{"formula": "Al₂CTe", "sg": "I-42d, no. 122", "case": "point defect Niᵢ", "xc": "the study of a defect in HSE06 (with r²SCAN's lattice and size correction)", "depth of the defect donor level from the conduction band edge (HSE06 hybrid functional) [eV]": 0.33, "HSE06 trap depth of the deepest defect level, relative to the nearest band edge [eV]": 0.33}
{"formula": "Al₂BiAs", "sg": "I-42d, no. 122", "case": "point defect Te_As", "xc": "a hydrogen-like model (on r²SCAN's band mass)", "remark": "a hydrogen-like estimate", "depth of the defect donor level from the conduction band edge (HSE06 hybrid functional) [eV]": 0.01, "HSE06 trap depth of the deepest defect level, relative to the nearest band edge [eV]": 0.01}
{"formula": "tetracalcium phosphate (Ca₄O(PO₄)₂)", "case": "point defect Cl_O", "xc": "the study of a defect in HSE06 (with r²SCAN's lattice and size correction)", "depth of the defect donor level from the conduction band edge (HSE06 hybrid functional) [eV]": 2.74, "acceptor transition level of the defect above the valence band maximum (HSE06) [eV]": 3.49, "HSE06 trap depth of the deepest defect level, relative to the nearest band edge [eV]": 2.74}
{"formula": "CdZn₂S₃", "sg": "Cc, no. 9", "case": "point defect Fe_Zn", "xc": "the study of a defect in HSE06 (with r²SCAN's lattice and size correction)", "depth of the defect donor level from the conduction band edge (HSE06 hybrid functional) [eV]": 2.11, "HSE06 trap depth of the deepest defect level, relative to the nearest band edge [eV]": 0.72}
{"formula": "InAl2N3", "sg": "Cmc21", "case": "Sb on In's site", "xc": "the study of a defect in HSE06 (with r²SCAN's lattice and size correction)", "depth of the defect donor level from the conduction band edge (HSE06 hybrid functional) [eV]": 0.69, "HSE06 trap depth of the deepest defect level, relative to the nearest band edge [eV]": 0.86}
{"formula": "BaSr₃Ti₄O₁₂", "sg": "I4mm, no. 107", "case": "point defect In_Sr", "xc": "the study of a defect in HSE06 (with r²SCAN's lattice and size correction)", "depth of the defect donor level from the conduction band edge (HSE06 hybrid functional) [eV]": 0.87, "acceptor transition level of the defect above the valence band maximum (HSE06) [eV]": 2.75, "HSE06 trap depth of the deepest defect level, relative to the nearest band edge [eV]": 0.87}
{"formula": "Tl₂HfO₃", "sg": "P2₁/m, no. 11", "case": "point defect Nᵢ", "xc": "the study of a defect in HSE06 (with r²SCAN+rVV10's lattice and size correction)", "depth of the defect donor level from the conduction band edge (HSE06 hybrid functional) [eV]": 0.64, "acceptor transition level of the defect above the valence band maximum (HSE06) [eV]": 1.60, "HSE06 trap depth of the deepest defect level, relative to the nearest band edge [eV]": 0.98}
{"formula": "monoclinic Y₂MoO₆", "case": "point defect Ge_Y", "xc": "the study of a defect in HSE06 (with r²SCAN's lattice and size correction)", "depth of the defect donor level from the conduction band edge (HSE06 hybrid functional) [eV]": 0.75, "HSE06 trap depth of the deepest defect level, relative to the nearest band edge [eV]": 0.75}
{"formula": "Ti9SnO20", "sg": "C2/m", "case": "W on Ti's site", "xc": "the study of a defect in HSE06 (with r²SCAN's lattice and size correction)", "depth of the defect donor level from the conduction band edge (HSE06 hybrid functional) [eV]": 0.42, "HSE06 trap depth of the deepest defect level, relative to the nearest band edge [eV]": 0.74}